Calculated properties

| compound | space group | theory | result | experimental value |
|---|---|---|---|---|
| BeCa$_2$H$_6$ | Fm$\bar{3}$m | r²SCAN | D$_{calc}$ 1.98 g cm⁻³; cohesive energy E$_c$ 2.92 eV atom⁻¹ | - |
| La2Pt2In | P4/mbm | r²SCAN | D$_{calc}$ 10.49 g cm⁻³; decomposition energy ΔE$_d$ (compound minus competing phases) 10 meV/atom; cohesive energy E$_c$ 5.49 eV atom⁻¹; density of states at the Fermi level 0.63 per eV per atom | - |
| IrOs$_3$B$_4$ | P$\bar{6}$m2 | r²SCAN | D$_{calc}$ 16.10 g cm⁻³; cohesive energy E$_c$ 7.28 eV atom⁻¹; density of states at the Fermi level 0.237 per eV per atom | - |
| delafossite cuprous ferrite | - | r²SCAN+U | D$_{calc}$ 5.50 g cm⁻³; decomposition energy ΔE$_d$ (compound minus competing phases) 9 meV/atom | density 5.52 g/cm³ (delafossite, calculated from cell of artificial material, X-ray density) |
| KRaAs | F-43m | r²SCAN+rVV10 | D$_{calc}$ 4.57 g cm⁻³; decomposition energy ΔE$_d$ (compound minus competing phases) -26 meV/atom; cohesive energy E$_c$ 2.78 eV atom⁻¹ | - |
| In$_8$La$_5$Sr$_3$ | Pm$\bar{3}$m | r²SCAN+rVV10 | D$_{calc}$ 6.24 g cm⁻³; cohesive energy E$_c$ 3.60 eV atom⁻¹; density of states at the Fermi level 0.526 per eV per atom | - |
| LiSi$_5$BO$_{12}$ | Cc | r²SCAN | D$_{calc}$ 1.58 g cm⁻³; decomposition energy ΔE$_d$ (compound minus competing phases) 72 meV/atom; cohesive energy E$_c$ 6.29 eV atom⁻¹ | - |
| Li2ZnCl4 | Fd-3m | r²SCAN | D$_{calc}$ 2.67 g cm⁻³; decomposition energy ΔE$_d$ (compound minus competing phases) -4 meV/atom; cohesive energy E$_c$ 3.18 eV atom⁻¹ | - |
| Ni$_2$MgGd$_2$ | P4/mbm | r²SCAN | D$_{calc}$ 7.41 g cm⁻³; density of states at the Fermi level 0.72 per eV per atom | - |
| Pb$_5$Rh$_3$Cs$_2$ | R$\bar{3}$m | PBE | D$_{calc}$ 6.67 g cm⁻³; decomposition energy ΔE$_d$ (compound minus competing phases) 23 meV/atom; cohesive energy E$_c$ 3.45 eV atom⁻¹; density of states at the Fermi level 0.81 per eV per atom | - |
| NaLaS2 | I41/amd | r²SCAN | D$_{calc}$ 3.67 g cm⁻³; decomposition energy ΔE$_d$ (compound minus competing phases) -59 meV/atom; cohesive energy E$_c$ 4.86 eV atom⁻¹ | - |
| KVO2(OH)2 | P21 | r²SCAN | D$_{calc}$ 2.39 g cm⁻³; decomposition energy ΔE$_d$ (compound minus competing phases) 39 meV/atom; cohesive energy E$_c$ 4.64 eV atom⁻¹ | - |
| SrBiO2Cl | Cmcm | r²SCAN+rVV10 | D$_{calc}$ 6.18 g cm⁻³; decomposition energy ΔE$_d$ (compound minus competing phases) -56 meV/atom; cohesive energy E$_c$ 4.60 eV atom⁻¹ | - |
| CoKO$_2$ | I$\bar{4}$2d | r²SCAN+U | D$_{calc}$ 3.65 g cm⁻³; decomposition energy ΔE$_d$ (compound minus competing phases) 18 meV/atom | CoKO2 (tetragonal, P4/nmm): density 3.65 g/cm³ (powder, directly measured, not X-ray density) |
| Hf3Cu4Sn4 | C2/m | r²SCAN | D$_{calc}$ 10.50 g cm⁻³; decomposition energy ΔE$_d$ (compound minus competing phases) 68 meV/atom; cohesive energy E$_c$ 4.51 eV atom⁻¹; density of states at the Fermi level 0.49 per eV per atom | - |
| B19 IrMo | Pmma | PBE | D$_{calc}$ 15.99 g cm⁻³; cohesive energy E$_c$ 7.16 eV atom⁻¹; density of states at the Fermi level 0.69 per eV per atom | - |
| Sc2O2S | P63/mmc | r²SCAN | D$_{calc}$ 3.78 g cm⁻³; decomposition energy ΔE$_d$ (compound minus competing phases) -34 meV/atom; cohesive energy E$_c$ 6.68 eV atom⁻¹ | - |
| SnPtSb | P2/m | r²SCAN | D$_{calc}$ 10.17 g cm⁻³; decomposition energy ΔE$_d$ (compound minus competing phases) 22 meV/atom; cohesive energy E$_c$ 4.30 eV atom⁻¹; density of states at the Fermi level 0.46 per eV per atom | - |
| GeSiS$_3$ | P2$_1$/c | r²SCAN+rVV10 | D$_{calc}$ 2.82 g cm⁻³; decomposition energy ΔE$_d$ (compound minus competing phases) 26 meV/atom; cohesive energy E$_c$ 4.17 eV atom⁻¹ | - |
| BaYF5 | C2/c | r²SCAN | D$_{calc}$ 5.09 g cm⁻³; decomposition energy ΔE$_d$ (compound minus competing phases) 8 meV/atom; cohesive energy E$_c$ 5.89 eV atom⁻¹ | - |
| CeB2C2 | P4/mbm | r²SCAN+rVV10 | D$_{calc}$ 5.66 g cm⁻³; decomposition energy ΔE$_d$ (compound minus competing phases) -37 meV/atom; cohesive energy E$_c$ 6.99 eV atom⁻¹; density of states at the Fermi level 0.50 per eV per atom | - |
| K2ZnO2 | Ibam | r²SCAN+rVV10 | D$_{calc}$ 3.56 g cm⁻³; cohesive energy E$_c$ 3.37 eV atom⁻¹ | density 3.36 g/cm³ (orthorhombic) |
| ilmenite-type MgSnO3 | R-3 | r²SCAN | D$_{calc}$ 5.62 g cm⁻³; decomposition energy ΔE$_d$ (compound minus competing phases) 9 meV/atom; cohesive energy E$_c$ 5.01 eV atom⁻¹ | - |
| geikielite (magnesium titanate) | - | r²SCAN | D$_{calc}$ 3.90 g cm⁻³; decomposition energy ΔE$_d$ (compound minus competing phases) -20 meV/atom; cohesive energy E$_c$ 6.22 eV atom⁻¹ | density 4 g/cm³ |